DFT results

We ran r2SCAN meta-GGA on the (11-20) surface plane of NiPt (P3m1, #156) (film thickness 8.0 Å) and found that its electron work function is 4.79 eV. We ran HSE06 hybrid DFT on the (311) surface plane of IrPt3 (Pm-3m, #221) (film thickness 11.7 Å) and found that its electron work function is 5.57 eV. When the (10-10) surface plane of Y6Ga2Al (P-62m, #189) (film thickness 6.7 Å) is calculated with HSE12s, the electron work function is 2.91 eV. We ran DFT (PBEsol) on the (100) surface plane of Au5Cu4Ga2 (C2/m, #12) (film thickness 8.5 Å) and found that its electron work function is 4.68 eV. We ran MS-B86bl on the (001) surface plane of Ag3Te2 (P-421m, #113) (film thickness 10.2 Å) and found that its electron work function is 4.93 eV. We ran r2SCAN meta-GGA on a film with its surfaces parallel to the (110) planes of ZrPd2In (approx. thickness 7 Å, Ga instead of the outermost In) and found that its electron work function is 4.19 eV. When the (001) surface plane of NiPS (P21/c, #14) (film thickness 10.9 Å) is calculated with HSE06 hybrid DFT, the electron work function is 5.27 eV. We ran DFT (PBEsol) on the (110) surface plane of Sc4RhPd3 (P4/mmm, #123) (film thickness 6.8 Å) and found that its electron work function is 3.81 eV. We ran r2SCAN meta-GGA on the (110) surface plane of La5NS4 (I4/mmm, #139) (film thickness 8.6 Å) and found that its electron work function is 1.99 eV. We ran v2-sregTM on the (010) surface of SrAgAl2Si (Imm2) (8.8 Å film) and found that its electron work function is 3.71 eV. When the (110) surface plane of Zr3Fe2Rh (P4/mmm, #123) (film thickness 9.0 Å) is calculated with r2SCAN meta-GGA, the electron work function is 3.99 eV. We ran MS-PBEl on the (11-20) surface of YPt2Al (R-3m) (6.5 Å film) and found that its electron work function is 3.99 eV. When the (11-20) surface plane of BaAuGe (P-6m2, #187) (film thickness 6.7 Å) is calculated with DFT (PBEsol), the electron work function is 3.23 eV. When the (0001) surface of In2Te (P-3m1) (11.0 Å film) is calculated with r2SCAN meta-GGA, the electron work function is 3.48 eV. When a film with its surfaces parallel to the (0001) planes of Ni2AgIn2 (approximately 10 Å thick, indexed in the ordered unit cell, with Pd on the outermost In sites) is calculated with HSE06 hybrid DFT, the electron work function is 4.07 eV. We ran HSE06 hybrid DFT on the (11-20) surface plane of Cu6Al (R-3m, #166) (film thickness 6.5 Å) and found that its electron work function is 4.23 eV. We ran HSE06 hybrid DFT on the (110) surface plane of La5As4S (I4/mmm, #139) (film thickness 6.1 Å) and found that its electron work function is 2.64 eV. When the (001) surface plane of Cs2NbBr2I4 (C2/m, #12) (film thickness 13.1 Å) is calculated with r2SCAN meta-GGA, the electron work function is 4.19 eV. We ran DFT (PBEsol) on the (110) surface plane of MoIr2Al (P4/mmm, #123) (film thickness 4.0 Å) and found that its electron work function is 4.92 eV. When the (110) surface plane of RuRh2Pd (P4/mmm, #123) (film thickness 3.8 Å) is calculated with DFT (PBEsol), the electron work function is 5.22 eV. When the (100) surface of RbK2PtO4 (I-4m2) (9.5 Å film) is calculated with HSE06 hybrid DFT, the electron work function is 4.84 eV. When a film with its surfaces parallel to the (100) planes of Rh2Ge (film thickness ~11 Å) is calculated with optB86b-vdW, the electron work function is 4.72 eV. When the (001) surface plane of TiPd2 (I4/mmm, #139) (film thickness 12.9 Å) is calculated with BEEF-vdW, the electron work function is 4.87 eV. When a neutral Ta vacancy in a sheet of Ta2MoS5Se (36-atom cell) is calculated with DFT (PBEsol) (remark: doubtful), the electron work function is 5.77 eV. We ran r2SCAN meta-GGA on the (100) surface of Ir2CuO6 (P42/mnm) (4.5 Å film) and found that its electron work function is 6.35 eV. When a sheet of Ta2NbMo2S10 (Cm) (2 layers) is calculated with r2SCAN+D3(BJ), the electron work function is 6.06 eV. When a film with its surfaces parallel to the (010) planes of Ag2Cu2TeO6 (approximately 9 Å thick, indexed in the unit cell of the ordered structure) is calculated with BEEF-vdW (remark: not the ground state), the electron work function is 5.43 eV. When the (010) surface plane of NiCu2Sn4 (C2/m, #12) (film thickness 10.3 Å) is calculated with HSE06 hybrid DFT, the electron work function is 4.43 eV. When the (100) surface plane of Mg2ScSn3 (Cmmm, #65) (film thickness 4.5 Å) is calculated with HSE06 hybrid DFT, the electron work function is 3.80 eV. When the (001) surface plane of HfIn2 (I41/amd, #141) (film thickness 6.7 Å) is calculated with r2SCAN+SOC, the electron work function is 4.05 eV. In the lab, WO2 (P21/c) shows a work function of 4.95 eV. We ran HSE06 hybrid DFT on the (110) surface plane of WO2 (Fm-3m, #225) (film thickness 8.6 Å) and found that its electron work function is 4.25 eV. We ran DFT (PBEsol) on the (11-20) surface of W4Mo3 (R3m) (4.4 Å film) and found that its electron work function is 4.57 eV.